First-principles data

* CaPd2As2 [I4/mmm], (100) surface, 4.3 Å film: r²SCAN average nearest-neighbor distance 2.522 Å, extent of the slab's atomic coordinates along the surface normal 2.561 Å, shortest interatomic contact 2.440 Å
* pyrite-type SnO₂(001) surface, 7.7 Å film: GGA-PBEsol electron affinity χ 6.43 eV [experiment: SnO2 (P42/mnm): electron affinity 4.8 eV]
* TiHfPbCaO₆ [Pm]: SevenNet-0+D3(BJ) (machine-learned potential) GH 48.04 GPa, polycrystalline Young's modulus (Hill) 126.2 GPa, Γ-point frequency of the computational cell's topmost phonon branch 760.1 1/cm, VRH Poisson's ratio 0.313, longitudinal wave velocity of the polycrystalline aggregate 4.972 km/s, polycrystalline transverse sound velocity 2.593 km/s
* ordered Sc₀.₇₅Al₀.₂₅N(112̄0) surface [R3̄m], 6.3 Å film: GGA-PBE calculated bandgap energy 1.16 eV
* WC-type MoN [P-6m2], (11-20) surface, 7.2 Å film: GGA-PBE average nearest-neighbor distance 2.122 Å, extent of the slab's atomic coordinates along the surface normal 5.620 Å, shortest interatomic contact 2.073 Å
* SnGeTeSe [P1]: PET-OMat-S (machine-learned potential) polycrystalline transverse sound velocity 1.625 km/s, elastic Debye temperature θD 175.0 K
* Te, film, in (0001) orientation,, about 12 Å thick: GGA-PBEsol electron affinity χ 5.07 eV
* ordered TiSi₀.₅Ge₀.₅ [C2/m], neutral Ti-site vacancy, 28-atom cell, from the pure elements: LDA (remark: doubtful: it includes the strain energy of another functional's geometry) energy of formation 2.20 eV
* Cu₃TeS₃Cl [Cm], Se dopant on a Cl site, under +0.5% of biaxial strain in the (11-20) plane, 1 in 4: GGA-PBE lattice parameter a 8.150 Å, unit cell dimension b 7.437 Å, lattice parameter c 5.531 Å, avg. dopant–NN distance (3 neighbors) 2.381 Å, relative variation of the volume per atom 0.346 %
* marcasite-type NiSb₂, neutral interstitial Sb, 24-atom cell: MS2 average DOS within approximately ±0.4 eV of the Fermi level 0.463 states/eV per atom
* Ti₂Te₂P [R3̄m], nanosheet, 1 layer: PET-OMAD-S (machine-learned potential) (remark: doubtful: it includes the strain energy of another functional's geometry) ΔEf -0.95 eV atom⁻¹
* ordered Cd₀.₅Zn₀.₅Se₀.₁₂₅Te₀.₈₇₅ [Pm]: PET-OMat-S+D3(BJ) (machine-learned potential) incompressibility 45 GPa
* Ag2NiSn [P4/nmm], (100) surface, 4.2 Å film: WC (remark: doubtful: it includes the strain energy of another functional's geometry) surface energy per unit area 1.09 J m⁻²
* AlGa₃GeO₈ [Cm], neutral O-site vacancy (site 4 of 8), 26-atom cell: GGA-PBEsol mean outward NN displacement Δr around the defect -0.117 Å, max. displacement of host atoms 0.330 Å
* Sr₃LiSbO₆ [R3̄c], neutral antisite Li on the Sr sublattice, 44-atom cell: GGA-PBE net spin magnetic moment per cell 1 μ_B, maximum site-projected spin moment 0.066 μ_B
* CeCo2Si2 [I4/mmm], neutral Ce vacancy, 25-atom cell: GGA-PBE average DOS within approximately ±0.4 eV of the Fermi level 1.092 states/eV per atom
* L12 Pt₃Fe: GGA-PBEsol calculated bandgap energy 0.00 eV
* ordered Ga₀.₅Al₀.₅P(100) surface [P4̄m2], 17.5 Å film: PET-OMat-S (machine-learned potential) surface energy per unit area 0.82 J m⁻²
* rock-salt RbCl(001) surface, 13.1 Å film: LDA (remark: doubtful: it includes the strain energy of another functional's geometry) surface energy per unit area 0.18 J m⁻²
* Ir-Rh-Ni-Al compound IrRhNiAl₃ [P4mm], (110) surface, 8.4 Å film: GGA-PBE surface energy per unit area 1.70 J m⁻²
* SnSi₂Ge₃ [P3m1]: GGA-PBEsol average DOS within approximately ±0.4 eV of the Fermi level 0.089 states/eV per atom
* LaSi₂TaO₈(100) surface [I4̄m2], 6.9 Å film: GGA-PBEsol surface energy per unit area 0.53 J m⁻²
* α-NaFeO2-type SrHfN2 [R-3m], (11-20) surface, 6.6 Å film: LDA VBM depth below vacuum 2.97 eV
* Zr2GeSi3N8 [R3m]: GLLB-SC calculated bandgap energy 2.37 eV